Calculated properties

wurtzite BeO (space group P63mc), interstitial H, charge -1 / PBEsol / smallest eigenvalue of the on-site force-constant matrix of H 9.5 eV/Å² / intermediate principal value of the onsite force-constant tensor Φii of the hydrogen atom 14.5 eV/Å² / on-site force constant of H along the stiffest direction 14.5 eV/Å²
wurtzite InN (space group P63mc), H_i defect, q = +1 / r2SCAN (remark: rough, as an atom is too loosely held to be harmonic) / smallest eigenvalue of the on-site force-constant matrix of H 2.5 eV/Å² / intermediate principal value of the onsite force-constant tensor Φii of the hydrogen atom 2.6 eV/Å² / on-site force constant of H along the stiffest direction 36.2 eV/Å²
diamond cubic Si, H_i defect, q = -1 / PBEsol (remark: from a small supercell, whose images affect the defect strongly) / smallest eigenvalue of the on-site force-constant matrix of H 1.5 eV/Å² / intermediate principal value of the onsite force-constant tensor Φii of the hydrogen atom 1.5 eV/Å² / on-site force constant of H along the stiffest direction 2.7 eV/Å²